compound; space group; system; functional; γ_surf [J/m2]
Ca2AuGa(110) slab; Fm-3m; 7.6 Å film; DFT (PBEsol); 0.79